{"formula": "TiCuAl", "sg": "P6₃/mmc, hexagonal", "xc": "LDA", "density of states within about 0.2 eV of the Fermi level [states/eV per atom]": 0.902}
{"formula": "Ta2AgPdAl2", "sg": "C2/m", "xc": "HSE06", "lowest optical phonon at the zone centre (negative if imaginary) [cm⁻¹]": 21.98}
{"formula": "Ti₂CuAg₃", "sg": "P-6m2, hexagonal", "case": "ε_biax = +1.5% in the (11-20) plane", "xc": "SevenNet-l3i5 (machine-learned potential)", "volume [Å³/atom]": 16.6}
{"formula": "Cu₂HgPbSSe₃", "sg": "Cm, monoclinic", "case": "constrained to the Cu₂HgGeSSe₃ lattice", "xc": "r2SCAN", "remark": "without LO-TO splitting", "highest zone-center phonon [cm-1]": 328}
{"formula": "CsLiGeF₆", "sg": "P312, trigonal", "case": "ε_biax = +1.5% in the (0001) plane", "xc": "r2SCAN", "remark": "without LO-TO splitting", "highest zone-center phonon [cm-1]": 608}
{"formula": "LaFe₂Ga₂", "sg": "I4/mmm, tetragonal", "xc": "r2SCAN+rVV10", "volume [Å³/atom]": 18.4}
{"formula": "ordered PbCdS₁.₅Se₀.₅", "sg": "R-3m, rhombohedral", "case": "[1-100], [0001] shear strain component = +1.2%", "xc": "HSE06", "calculated smallest direct gap [eV]": 1.409, "energy relative to the unstrained cell [meV/atom]": 0.351, "shear stress [GPa]": 0.393}
{"formula": "RbTlCuAuI₄", "sg": "C2, monoclinic", "xc": "r2SCAN", "volume [Å³/atom]": 39.9}